rev-vdW-DF2 predicts that an atomically thin sheet of IrCoCl<sub>6</sub> (No. 5) (2-layer stack) has an E<sub>vac</sub> − E<sub>CBM</sub> of 5.52 eV.
PBE+D3 gives tin replacing gallium (SnGa) (site 2 of 2) in GaIn<sub>2</sub>Se<sub>3</sub> (No. 1) (1 out of 6) (remark: doubtful: it includes the strain energy of another functional's geometry) a substitutional energy of 1.29 eV.
WC predicts that Sn<sub>3</sub>AlZr<sub>5</sub> (No. 193) has an electronic density of states near the Fermi level (within about 0.4 eV) of 0.640 states/eV per atom.
DFT-PBE predicts that a (0 1 0)-oriented surface of fergusonite lanthanum niobate (No. 15) (11.4 Å thick film) (remark: doubtful: it includes the strain energy of another functional's geometry) has a surface formation energy of 0.91 J m⁻².
optB86b-vdW predicts that a (11-20)-oriented surface of MgCd<sub>2</sub>S<sub>3</sub> (No. 156) (6.1 Å thick film) (remark: doubtful: it includes the strain energy of another functional's geometry) has a surface formation energy of 0.63 J m⁻².
DFT-PBE predicts that calcite-type iron borate has a calculated maximum gap around the Fermi energy of 0.958 eV and a calculated occupied-unoccupied gap of 0.958 eV.
DFT-HSE06 predicts that a (1 0 0)-oriented surface of ScGaO<sub>3</sub> (No. 12) (12.7 Å thick film) has an E<sub>vac</sub> − E<sub>CBM</sub> of 2.48 eV.
MACE-MPA-0 (machine-learned potential) gives a (0 1 0)-oriented surface of GeSiN<sub>2</sub>O (No. 9) (5.6 Å thick film) a surface formation energy of 1.66 J m⁻².
SevenNet-0+D3(BJ) (machine-learned potential) gives Ga<sub>4</sub>In<sub>4</sub>SSe<sub>7</sub> (No. 6) a bulk modulus B of 32 GPa.
GFN1-xTB (tight binding) predicts that a neutral silicon vacancy defect (VSi) (site 2 of 3) in Si<sub>3</sub>C (No. 44) (supercell size: 40 atoms) has an electronic density of states near the Fermi level (within about 0.4 eV) of 0.141 states/eV per atom.
r²SCAN+rVV10 gives GaBP<sub>2</sub> (No. 115) a calculated minimum direct energy gap of 0.498 eV.
GLLB-SC predicts that Ge<sub>5</sub>STe<sub>4</sub> (No. 8) has a calculated minimum direct energy gap of 1.070 eV.
DFT-r2SCAN gives a neutral niobium antisite on the platinum site (NbPt) in PtRuNb<sub>2</sub> (No. 123) (32-atom supercell, elemental reference states) an energy of formation of 1.04 eV.
DFT-r2SCAN gives a (11-20)-oriented surface of sodium bismuth fluoride (No. 166) (6.0 Å thick film) an E<sub>vac</sub> − E<sub>CBM</sub> of 2.26 eV.
DFT-PBE predicts that a (0 1 0)-oriented surface of Pd<sub>3</sub>Pt<sub>2</sub> (No. 71) (7.9 Å thick film) has a surface formation energy of 1.65 J m⁻².
DFT-PBEsol predicts that a gold substitutional (AuAg) in fcc silver (1 out of 27) (remark: doubtful) has an electronic density of states near the Fermi level (within about 0.4 eV) of 0.267 states/eV per atom.
DFT-PBEsol predicts that a (11-20)-oriented surface of GaIn<sub>2</sub>Te<sub>2</sub>Se (No. 156) (4.2 Å thick film) has a workfunction of 4.64 eV.
r²SCAN+D3(BJ)-ATM predicts that Zn<sub>2</sub>Mg<sub>5</sub>O<sub>7</sub> (No. 12) has a calculated maximum gap around the Fermi energy of 3.741 eV and a calculated occupied-unoccupied gap of 3.741 eV.
DFT (LDA) gives an atomically thin sheet of Sn<sub>2</sub>GeSe<sub>6</sub> (No. 12) (1-layer-thick film) an E<sub>vac</sub> − E<sub>VBM</sub> of 5.81 eV.
DFT-PBEsol predicts that Mo<sub>2</sub>WTa (No. 10) has an electronic density of states near the Fermi level (within about 0.4 eV) of 0.466 states/eV per atom.
B3LYP+D3(BJ)-ATM gives a (11-20)-oriented surface of InScN<sub>2</sub> (No. 156) (3.6 Å thick film) an E<sub>vac</sub> − E<sub>CBM</sub> of 2.43 eV.
DFT-PBEsol gives Nb substituting for Ta in a sheet of TaS2 (8.33% Nb) an electronic density of states near the Fermi level (within about 0.4 eV) of 0.435 states/eV per atom.
HSE03 gives Pb<sub>2</sub>SnGeSe<sub>4</sub> (No. 123) (remark: doubtful: it includes the strain energy of another functional's geometry) an enthalpy of mixing ΔH<sub>mix</sub> from the Pm-3m end members SnPb<sub>3</sub>Se<sub>4</sub> and SnGe<sub>3</sub>Se<sub>4</sub> of 34.47 meV/atom.
DFT (LDA) predicts that ZnCd<sub>3</sub>Se<sub>4</sub> (No. 156) (remark: doubtful: it includes the strain energy of another functional's geometry) has an enthalpy of formation of -0.54 eV atom⁻¹.
AM05 gives a (1 1 0)-oriented surface of L10 iron palladium (No. 123) (7.7 Å thick film) a workfunction of 4.34 eV.
DFT-PBE gives a (1 1 0)-oriented surface of zinc-blende SiGe (21.8 Å slab, dangling bonds saturated with H) a γ (relative to bulk and molecular H<sub>2</sub>) of 0.273 J m⁻².
DFT-PBEsol predicts that a (11-20)-oriented surface of Al<sub>2</sub>NP (No. 166) (6.3 Å thick film) has a surface formation energy of 0.53 J m⁻².
AM05 gives phosphorus replacing tellurium (PTe) in pyrite-type rhodium ditelluride (1 out of 16) an electronic density of states near the Fermi level (within about 0.4 eV) of 0.594 states/eV per atom.
PET-OMat-S+D3(BJ) (machine-learned potential) gives a sheet of SnPtS4 (C2/m) (2 layers) an energy of cleavage of 0.40 J m⁻².
DFT-PBEsol predicts that a (010)-oriented slab of In<sub>2</sub>Mg (film thickness ca. 9 Å, Miller indices {001} in the underlying tetragonal lattice, Ga substitution at the outermost In positions) has an electronic density of states near the Fermi level (within about 0.2 eV) of 0.425 states/eV per atom.
PBE+D3(BJ) gives ZrBr4 (P2/c) a mean nearest-neighbour distance of Br of 2.568 Å.
DFT-PBEsol predicts that an atomically thin sheet of chromium silicon telluride has a highest spin moment of any atom of 2.807 μB.